DFT results

compound  system  method  remark  result
a-SiO2 (4.1 OH/nm²)  reaction O-H* + Ru(EtCp)2 → O-Ru(EtCp)* + EtCpH (Ru(EtCp)2 = bis(ethylcyclopentadienyl)ruthenium) at a full inhibitor layer of tris(dimethylamino)(methyl)silane (bound by SiMe(NMe2)3 + H* → SiC5H15N2* + C2H7N; 1.4 per nm²), 1.45 nm² cell, gas at 10 Pa  transition-state theory on optB88-vdW//r2SCAN+rVV10  not checked against measurements; one patch of a glass that a learned potential made; the slab has a lower form; with estimated vibrations  lg(k_des/s⁻¹) for gaseous product desorption, T = 250 °C 5.7; log10 of the reactive uptake coefficient at 250 °C -20.3
bare Co(0001)  reaction C5H14NSi* + H2O → SiMe3(NMe2) + OH* at a full inhibitor layer of (dimethylamino)trimethylsilane (bound by SiMe3(NMe2) → SiC5H14N* + ½ H2; 2.0 per nm²), 1.47 nm² cell, gas at 10 Pa  transition-state theory on r2SCAN+rVV10  this method missed its lab check on layers' densities and losses  lg(k_des/s⁻¹) for gaseous product desorption, T = 250 °C 10.0; log10 of the reactive uptake coefficient at 250 °C -5.9
bare Pt(111)  reaction C6H9* + H2O → hexyne + OH* at a full inhibitor layer of 3-hexyne (bound by hexyne → C6H9* + ½ H2; 3.0 per nm²), 1.67 nm² cell, gas at 10 Pa  transition-state theory on r2SCAN+rVV10  this method missed its lab check on layers' densities and losses  lg(k_des/s⁻¹) for gaseous product desorption, T = 250 °C 0.7; log10 of the reactive uptake coefficient at 250 °C -20.3
amorphous HfO2 with 6.7 OH per nm²  reaction C7H8N* + H* → toluidine at a full inhibitor layer of p-toluidine (bound by toluidine + OH* → C7H8N* + H2O; 4.2 per nm²), 1.19 nm² cell  transition-state theory on r2SCAN+rVV10  this method missed its lab check on layers' densities and losses; one patch of a glass that a learned potential made  lg(k_des/s⁻¹) for gaseous product desorption, T = 250 °C 8.4
bare ruthenium(0001)  reaction [C4H10O3P]H* + Hf(NEtMe)4 → [C4H10O3P]Hf(NEtMe)3* + HNEtMe (Hf(NEtMe)4 = tetrakis(ethylmethylamido)hafnium) at a full inhibitor layer of butylphosphonic acid (bound by BuPO3H2 → PC4H10O3* + ½ H2; 5.7 per nm²), less one molecule per cell,, 1.57 nm² cell, gas at 10 Pa  transition-state theory on optB88-vdW//r2SCAN+rVV10  not checked against measurements; a chelated product may be lower; a product has no bond to the surface, and might desorb; the reference layer relaxed to a lower form; the separated products may be too high; with estimated vibrations  lg(k_des/s⁻¹) for gaseous product desorption, T = 250 °C 9.3
bare copper(111)  reaction C4H7O2* + H2 → nPrCOOH + H* at a full inhibitor layer of butanoic acid (bound by nPrCOOH → C4H7O2* + ½ H2; 6.1 per nm²), 1.48 nm² cell, gas at 10 Pa  transition-state theory on r2SCAN+rVV10  this method missed its lab check on layers' densities and losses  lg(k_des/s⁻¹) for gaseous product desorption, T = 250 °C 12.9; log10 of the reactive uptake coefficient at 250 °C -8.2
OH-terminated disordered RuO2 layer on Ru(0001) at 3.8 OH/nm², modelling native ruthenium oxide  reaction C4H12NOSi* + H2 → C4H13NOSi + H* at a full inhibitor layer of bis(dimethylamino)dimethylsilane (bound by SiMe2(NMe2)2 + H* → SiC4H12N* + C2H7N; 1.9 per nm²), 1.57 nm² cell, gas at 10 Pa  transition-state theory on r2SCAN+rVV10  this method missed its lab check on layers' densities and losses; one patch of a glass that a learned potential made; the reference surface relaxed to a lower form; the surface rearranged as it relaxed  lg(k_des/s⁻¹) for gaseous product desorption, T = 250 °C 4.9; log10 of the reactive uptake coefficient at 250 °C -5.6
amorphous Al2O3 with an OH density of 7.2 per nm², holding the product of O-H* + MoO2Br2 → O-MoO2Br* + HBr  reaction MoO2Br* + H2 → MoHO2* + HBr, 1.11 nm² cell, gas at 10 Pa  transition-state theory on r2SCAN+rVV10  not checked against measurements; one patch of a glass that a learned potential made; the slab has a lower form  lg(k_des/s⁻¹) for gaseous product desorption, T = 250 °C 12.0; log10 of the reactive uptake coefficient at 250 °C -17.7
a-InGaZnO4 (6.9 OH/nm²)  reaction O-H* + Hf(OtBu)4 → O-Hf(OtBu)3* + tBuOH (Hf(OtBu)4 = tetrakis(tert-butoxo)hafnium), 2.33 nm² cell, gas at 10 Pa  transition-state theory on optB88-vdW//r2SCAN+rVV10  not checked against measurements; one patch of a glass that a learned potential made; the slab has a lower form  lg(k_des/s⁻¹) for gaseous product desorption, T = 250 °C 13.0
a-Ta2O5 (4.7 OH/nm²)  reaction O-H* + Ru(EtCp)(dmpd) → O-Ru(EtCp)* + Hdmpd (Ru(EtCp)(dmpd) = (2,4-dimethylpentadienyl)(ethylcyclopentadienyl)ruthenium), 1.27 nm² cell, gas at 10 Pa  transition-state theory on rev-vdW-DF2//r2SCAN+rVV10  not checked against measurements; one patch of a glass that a learned potential made; the slab has a lower form  lg(k_des/s⁻¹) for gaseous product desorption, T = 250 °C 3.6
amorphous Si3N4 functionalized with fluorine at 4.3 atoms/nm² and NH at 4.3 groups/nm²  reaction Ru(PhEt)(Et-chd) → Ru(PhEt)* + Et-chd (Ru(PhEt)(Et-chd) = (1-ethyl-1,4-cyclohexadiene)(ethylbenzene)ruthenium), 1.16 nm² cell, gas at 10 Pa  transition-state theory on HSE06-D3(BJ)//r2SCAN+rVV10  not checked against measurements; its edge-sharing tetrahedra may be unusually reactive; one patch of a glass that a learned potential made; the slab has a lower form  lg(k_des/s⁻¹) for gaseous product desorption, T = 250 °C 12.7
a-WO3 surface (4.1 OH nm⁻²) representing the native oxide of tungsten  reaction C6H11O* + H* → C6H12O at a full inhibitor layer of 3-hexyne (bound by hexyne + H* → C6H11*; 2.7 per nm²), 1.46 nm² cell  transition-state theory on r2SCAN+rVV10  this method missed its lab check on layers' densities and losses; one patch of a glass that a learned potential made  lg(k_des/s⁻¹) for gaseous product desorption, T = 250 °C 5.1
(2×1)-reconstructed Si(100) with each dimer capped by one NH2 and one H (NH2 groups all on the same side of the row)  reaction Si-H* + MoCl5 → Si-Cl* + MoHCl4 at a full inhibitor layer of butanethiol (bound by BuSH + NH2* → C4H9S* + NH3; 3.4 per nm²), less one molecule per cell,, 1.18 nm² cell, gas at 10 Pa  transition-state theory on optB88-vdW//r2SCAN+rVV10  not checked against measurements; with estimated vibrations  lg(k_des/s⁻¹) for gaseous product desorption, T = 400 °C 13.1
bare tungsten(110)  reaction C2H5S* + H2O → C2H6S + OH* at a full inhibitor layer of diethyl sulfide (bound by Et2S → C2H5S* + C2H5*; 2.7 per nm²), 1.48 nm² cell, gas at 10 Pa  transition-state theory on r2SCAN+rVV10  this method missed its lab check on layers' densities and losses; the reference surface relaxed to a lower form  lg(k_des/s⁻¹) for gaseous product desorption, T = 250 °C 2.7; log10 of the reactive uptake coefficient at 250 °C -15.5
TiN(111) covered by a complete O layer continuing the N sublattice, with H on one third of the O atoms  reaction C5H13O3Si* + H2 → C5H14O3Si + H* at a full inhibitor layer of trimethoxy(propyl)silane (bound by Si(nPr)(OMe)3 + H* → SiC5H13O2* + CH4O; 1.8 per nm²), 1.62 nm² cell, gas at 10 Pa  transition-state theory on r2SCAN+rVV10  this method missed its lab check on layers' densities and losses  lg(k_des/s⁻¹) for gaseous product desorption, T = 250 °C 8.5; log10 of the reactive uptake coefficient at 250 °C -26.4
monoclinic ZrO2(-111), hydroxylated (4.5 bridging OH per nm²)  reaction [C4H10O3P]H* + Ru(EtCp)2 → [C4H10O3P]Ru(EtCp)* + EtCpH (Ru(EtCp)2 = bis(ethylcyclopentadienyl)ruthenium) at a full inhibitor layer of butylphosphonic acid (bound by BuPO3H2 + OH* → PC4H10O3* + H2O; 4.5 per nm²), 1.33 nm² cell, gas at 10 Pa  transition-state theory on rev-vdW-DF2//r2SCAN+rVV10  not checked against measurements; the reference layer relaxed to a lower form; with estimated vibrations  lg(k_des/s⁻¹) for gaseous product desorption, T = 250 °C 9.4
amorphous TiO2 with 4.1 OH per nm², carrying the product of O-H* + Ru(chd)(CO)3 → O-Ru(CO)3(chd·H)*  reaction Ru(CO)3(chd·H)* + H2 → RuH(CO)3* + chd·H2, 1.46 nm² cell, gas at 10 Pa  transition-state theory on r2SCAN+rVV10  not checked against measurements; one patch of a glass that a learned potential made  lg(k_des/s⁻¹) for gaseous product desorption, T = 250 °C 9.6; log10 of the reactive uptake coefficient at 250 °C -11.5
wz-CoO(0001) with 5.7 bridging OH nm⁻², as a model of the native oxide on cobalt  reaction C4H12NOSi* + H2 → C4H13NOSi + H* at a full inhibitor layer of bis(dimethylamino)dimethylsilane (bound by SiMe2(NMe2)2 + H* → SiC4H12N* + C2H7N; 2.8 per nm²), 1.40 nm² cell, gas at 10 Pa  transition-state theory on r2SCAN+rVV10  this method missed its lab check on layers' densities and losses  lg(k_des/s⁻¹) for gaseous product desorption, T = 250 °C 10.7; log10 of the reactive uptake coefficient at 250 °C -11.8
AlN(0001) with 0.75 ML NH2 and 0.25 ML NH3 on the surface Al atoms, after the reaction N-H* + MoOCl4 → N-MoOCl3* + HCl  reaction MoOCl3* + H2 → MoHOCl2* + HCl, 1.00 nm² cell, gas at 10 Pa  transition-state theory on r2SCAN+rVV10  not checked against measurements; the polar slab has an unscreened field; the precursor's own reaction is doubtful  lg(k_des/s⁻¹) for gaseous product desorption, T = 250 °C 11.3; log10 of the reactive uptake coefficient at 250 °C -11.0
bare C54-phase TiSi2(001)  reaction C5H13O2Si* + H2O → C5H14O2Si + OH* at a full inhibitor layer of trimethoxy(propyl)silane (bound by Si(nPr)(OMe)3 → SiC5H13O2* + CH3O*; 1.3 per nm²), 1.57 nm² cell, gas at 10 Pa  transition-state theory on r2SCAN+rVV10  this method missed its lab check on layers' densities and losses; the slab has a lower form  lg(k_des/s⁻¹) for gaseous product desorption, T = 250 °C 7.2; log10 of the reactive uptake coefficient at 250 °C -1.5
2×1 reconstruction of the Si0.5Ge0.5 (100) surface terminated with one hydrogen per dimerized atom  reaction Ge-H* + Si3H8 → Ge-SiH(SiH3)2* + H2, 1.22 nm² cell, gas at 10 Pa  transition-state theory on rev-vdW-DF2//r2SCAN+rVV10  not checked against measurements; one random arrangement of the alloy  lg(k_des/s⁻¹) for gaseous product desorption, T = 250 °C 12.4
Mo(110) with a (2×1) overlayer of 0.5 ML O in threefold hollow sites  reaction C4H9S* → C4H8 + S* + H* at a full inhibitor layer of butanethiol (bound by BuSH → C4H9S* + ½ H2; 5.0 per nm²), 1.82 nm² cell  transition-state theory on r2SCAN+rVV10  this method missed its lab check on layers' densities and losses; with estimated vibrations  lg(k_des/s⁻¹) for gaseous product desorption, T = 250 °C 10.7
bare Rh(111)  reaction C4H9S* → C4H8 + SH* at a full inhibitor layer of butanethiol (bound by BuSH → C4H9S* + ½ H2; 7.0 per nm²), 0.99 nm² cell  transition-state theory on optB88-vdW//r2SCAN+rVV10  r2SCAN+rVV10 missed its lab check on layers' densities and losses; its electronic state is in doubt; r2SCAN+rVV10's magnetism here may be an artefact; with estimated vibrations  lg(k_des/s⁻¹) for gaseous product desorption, T = 250 °C 13.0